Simulation summary

According to r²SCAN+rVV10 on r²SCAN geometries, one impact of a neutral 25 eV Ar atom on α-quartz SiO₂(0001) (9.7 geminal silanols per nm²) with 9.7 OH per nm² replaced by Cl (along the normal, straight-in line passing 1.93 Å from Cl (z = +0.7 Å) and 0.54 Å from O (z = −1.4 Å), z from the top, slab at 0 K) (remark: not checked against measurements; a longer run might end differently; one trajectory, not a mean; too near zero to tell its sign) has a permanent energy change from the Ar impact (relaxed slab with the Ar and any ejected species at rest, vs. untouched slab and free projectile) of -0.08 eV. At the PBEsol on r²SCAN geometries level, one impact of a neutral 25 eV Xe atom on Mo(110) surface with θ_O = 0.5 ML in threefold hollow sites and (2×1) order (incident along the normal, on a line that passes 0.97 Å from Mo 0.1 Å below the top and 1.70 Å from Mo at the top, slab at 0 K) (remark: not checked against measurements; one trajectory, not a mean) shows a net energy change of the relaxed slab plus any departed species at rest, relative to the pristine slab and the free projectile of 0.51 eV. According to PBEsol on r²SCAN geometries, one impact of a neutral 25 eV Ar atom on Cl-terminated Si(111) (one Cl per surface Si atom) (vertical incidence, aimed 0.1 Å from the highest Si, line passing 0.10 Å from an Cl at z = +2.1 Å and 0.10 Å from an Si at z = 0 (z up from the top), slab 0 K) (remark: not checked against measurements; one trajectory, not a mean) has a net energy change of the relaxed slab plus any departed species at rest, relative to the pristine slab and the free projectile of 5.89 eV. According to r²SCAN+rVV10 on r²SCAN geometries, one impact of a neutral 25 eV Ar atom on reconstructed F-terminated amorphous Al₂O₃ (normal-incidence trajectory aimed 0.1 Å off the highest atom (F), 0.07 Å from F at height 1.3 Å above the top and 0.98 Å from top-level Al, slab at 0 K) (remark: not checked against measurements; one trajectory, not a mean; a learned potential made the glass) has a net energy change of the relaxed slab plus any departed species at rest, relative to the pristine slab and the free projectile of 1.59 eV.